DFT results

With DD-RSH-CAM, we obtain for chalcopyrite AlCuS2 a theoretical width of the largest electronic gap close to EF of 3.899 eV and a theoretical occupied-unoccupied gap of 3.899 eV. When it is measured, the band gap is 3.49 eV (chalcopyrite, direct).